Computed values

ZnAlON (Pmn21) was studied in r²SCAN, where its r2SCAN electronic dielectric constant equals 4.10.